Computed values

WC run on MoFeCuZn (P4mm) finished: net magnetic moment μ = 0.59 Bohr magnetons per atom
DFT (LDA) run on InVTe3 (P3m1), -2% biaxial strain parallel to (0001) finished: net magnetic moment μ = 0.40 Bohr magnetons per atom
DFT (LDA) run on VSn2S2Se4 (Cm) finished: net magnetic moment μ = 0.09 Bohr magnetons per atom
DFT-PBEsol run on Co2PdNi (P2_1/m) finished: net magnetic moment μ = 1.10 Bohr magnetons per atom
DFT-PBEsol run on MnCoFe2 (C2/m), +3.38% shear strain between [100] and [010] (remark: doubtful) finished: net magnetic moment μ = 0.55 Bohr magnetons per atom
DFT-PBE run on Fe3C4 (Fd-3m), lattice parameters set to Fe3O4 values finished: net magnetic moment μ = 0.50 Bohr magnetons per atom
PBE+U run on VO2, nanosheet, lattice parameters set to WO2 values finished: net magnetic moment μ = 0.33 Bohr magnetons per atom
r²SCAN+rVV10 run on CoAuIn2 (Cmmm) (remark: doubtful) finished: net magnetic moment μ = 0.38 Bohr magnetons per atom